Relaxed structures from a DFT study of these cases:
- N on O's site with added H near the interface of amorphous SiO2 on amorphous InGaZnO4
- N on O's site near the interface of amorphous SiO2 on amorphous InGaZnO4

They can include metastable forms and reference structures, such as a clean host or a free molecule. Learned potentials proposed many of the starting structures, and made any amorphous part.

A periodic cell (Ga20In20O150Si35Zn20), relaxed in r2SCAN:
245
Lattice="11 0 0 0 11 0 0 0 26.3236" pbc="T T T"
O 6.864 4.522 0.001
Si 9.308 10.041 0.121
O 4.644 10.359 0.118
O 7.638 10.094 0.175
O 6.722 1.887 0.367
Zn 8.758 2.077 0.406
Zn 0.602 5.8 0.372
O 9.914 0.519 0.48
O 1.664 7.487 0.492
O 1.963 2.393 0.608
O 4.63 3.663 0.627
O 1.889 10.361 0.626
Ga 6.195 0.162 0.713
In 5.511 5.832 1.008
O 9.724 5.885 1.025
O 6.924 7.375 1.069
O 9.981 8.979 1.117
In 0.79 0.9 1.613
Zn 2.99 3.701 1.841
Ga 1.044 8.776 1.859
O 9.204 3.025 2.006
O 1.269 4.812 1.98
In 8.859 7.431 2.063
O 6.072 10.906 2.496
Ga 10.702 3.881 2.644
O 4.48 5.478 2.732
O 2.72 8.61 2.827
Zn 4.521 9.56 2.757
O 0.596 10.322 2.983
O 10.996 7.65 3.054
O 3.438 0.152 3.176
O 0.646 2.336 3.184
Zn 8.233 2.345 3.454
O 3.519 2.957 3.611
Zn 0.93 6.049 3.625
Zn 3.78 7.118 3.584
O 8.17 8.546 3.735
In 4.944 1.361 3.825
O 6.384 2.874 3.808
Ga 5.614 4.573 3.934
O 10.229 5.125 3.895
Zn 7.337 10.272 3.895
O 7.132 5.618 4.062
Ga 2.095 10.288 4.067
O 5.188 8.325 4.223
O 8.467 0.781 4.524
Ga 1.971 2.523 4.503
O 2.443 6.357 4.795
In 9.985 8.292 4.822
Zn 6.877 7.399 4.952
O 5.907 10.989 5.185
O 1.704 0.841 5.273
In 8.687 4.818 5.315
O 9.911 2.954 5.49
In 10.417 0.942 5.621
O 4.803 4.849 5.57
O 2.581 9.32 5.606
O 1.745 3.809 5.836
O 8.691 6.879 5.94
Zn 4.867 9.414 5.914
O 10.483 9.915 5.907
Ga 1.971 7.676 6.119
In 7.201 1.368 6.234
Ga 3.044 5.115 6.178
O 0.234 7.215 6.208
O 7.404 3.53 6.658
Zn 0.037 3.807 6.774
O 5.263 2.076 6.919
O 6.165 8.142 6.853
Ga 5.483 3.93 7.051
In 2.14 10.75 7.239
O 3.011 6.734 7.322
O 8.934 0.863 7.352
Ga 9.869 6.93 7.494
O 9.562 4.949 7.641
O 0.37 0.696 7.669
O 4.137 10.146 7.664
O 3.695 4.257 7.787
Zn 10.38 9.932 7.943
Zn 5.138 6.846 8.003
Ga 7.26 9.095 7.99
O 6.736 10.966 8.04
Ga 4.775 0.797 8.121
O 6.233 5.232 8.179
O 9.02 8.525 8.179
Ga 7.842 4.245 8.437
O 2.952 1.404 8.54
O 1.34 9.167 8.458
O 8.915 1.669 8.587
Ga 2.574 3.213 8.686
O 0.722 3.585 8.725
O 0.098 6.62 8.963
Zn 10.898 1.788 9.15
In 2.102 7.31 9.323
Ga 7.205 1.035 9.535
Ga 10.579 4.967 9.542
O 4.287 7.668 9.54
O 6.885 2.931 9.68
O 6.794 8.862 9.788
O 5.196 0.689 9.983
O 8.735 4.85 10.029
In 4.842 9.553 10.136
Zn 1.053 9.896 10.291
O 10.048 10.191 10.277
Zn 5.255 3.792 10.44
O 3.339 3.233 10.455
O 0.91 0.955 10.705
In 3.04 1.158 10.806
O 2.94 5.973 10.761
O 5.97 5.599 10.89
In 8.455 9.104 10.948
O 3.027 10.124 11.03
O 7.948 0.627 11.199
O 9.843 2.522 11.284
O 0.38 4.979 11.254
Ga 7.752 5.749 11.34
Ga 4.542 6.672 11.286
O 1.294 8.198 11.265
Ga 10.157 0.685 11.456
Zn 2.259 4.428 11.549
In 7.826 2.742 11.788
O 8.828 7.171 11.758
O 4.759 8.369 12.128
O 5.678 2.633 12.237
In 0.199 6.849 12.366
Zn 10.611 3.78 12.569
O 7.656 4.574 12.776
In 2.681 8.928 12.844
O 3.333 1.397 12.913
O 7.495 9.365 12.875
O 9.895 10.882 13.099
O 4.425 5.676 13.165
Zn 7.766 0.224 13.315
Si 4.932 1.603 13.332
O 5.712 0.182 13.376
O 2.25 4.279 13.54
O 10.281 5.429 13.637
O 2.107 6.937 13.58
O 10.372 8.332 13.628
Ga 5.743 9.092 13.569
Zn 8.498 7.84 13.703
O 1.341 10.171 13.806
O 8.319 1.984 13.914
In 5.868 4.274 13.911
O 10.991 2.517 14.016
Si 3.021 5.677 14.015
Si 10.793 9.854 14.019
In 2.118 2.335 14.363
O 6.636 7.652 14.511
O 4.827 2.567 14.623
O 4.118 9.207 14.57
Si 9.576 2.419 14.871
Si 9.813 5.354 15.174
O 9.214 3.889 15.463
O 8.675 6.51 15.451
O 10.217 9.971 15.54
O 6.359 5.185 15.628
O 3.385 5.628 15.587
Si 7.026 6.612 15.71
O 9.83 1.469 16.142
O 0.1 5.623 16.107
Si 4.143 9.721 16.122
O 5.455 10.656 16.235
O 2.009 2.069 16.309
O 2.832 10.558 16.534
O 7.93 10.775 16.604
Si 9.534 10.954 16.607
O 4.382 3.728 17.119
Si 3.591 5.12 17.114
O 6.725 7.287 17.144
O 4.351 8.502 17.148
Si 6.537 0.227 17.283
Si 2.545 0.96 17.327
O 6.361 1.837 17.397
Si 0.573 5.494 17.636
O 2.097 4.962 17.729
Si 5.327 7.486 17.941
Si 5.023 2.549 17.997
O 4.463 6.128 18.036
O 3.905 1.386 18.107
O 10.105 10.653 18.079
O 0.5 6.983 18.277
O 10.571 4.507 18.431
O 1.456 0.738 18.486
O 6.4 10.578 18.761
Si 10.969 0.608 19.061
O 10.152 1.998 19.137
O 5.789 8.081 19.38
O 5.417 3.134 19.455
O 2.547 8.081 19.586
Si 10.351 3.497 19.671
Si 1.098 7.362 19.719
Si 5.839 9.622 19.93
O 4.294 9.938 20.305
O 3.128 4.051 20.396
O 9.056 3.954 20.539
O 0.12 8.371 20.515
O 0.098 10.992 20.537
O 0.655 3.483 20.623
O 1.282 6.006 20.567
Si 4.702 3.876 20.684
Si 3.283 8.806 20.844
O 5.294 5.373 20.887
Si 1.756 4.556 21.065
O 6.673 9.804 21.288
Si 0.56 9.693 21.359
O 3.991 7.639 21.735
O 2.144 9.59 21.676
O 4.886 3.003 22.031
Si 8.763 3.958 22.128
Si 4.995 6.42 22.085
O 7.465 3.076 22.484
O 6.419 7.037 22.475
O 1.918 4.679 22.666
O 8.535 5.469 22.68
O 8.851 8.095 22.787
O 10.854 9.767 22.786
Si 6.763 10.403 22.807
O 6.052 0.853 22.894
O 10.093 3.425 22.871
Si 6.06 2.452 22.991
O 8.359 10.673 23.032
Si 7.87 6.868 23.126
O 4.364 5.533 23.312
Si 9.405 9.501 23.389
Si 2.923 5.014 23.878
O 6.173 9.421 23.923
Si 10.531 3.446 24.429
O 5.736 2.916 24.51
O 0.691 2.335 24.64
O 7.685 6.816 24.746
O 2.957 3.643 24.762
O 2.406 6.289 24.752
O 2.918 0.87 25.021
O 10.876 4.929 25.022
O 2.927 9.036 25.013
O 9.619 9.457 24.976
O 9.114 3.156 25.213
Si 2.176 2.311 25.319
In 6.361 8.38 25.643
In 8.726 5.245 25.713
Si 2.866 7.549 25.691
Si 3.09 10.45 25.85
Si 5.913 3.205 26.088
O 4.429 7.254 26.155
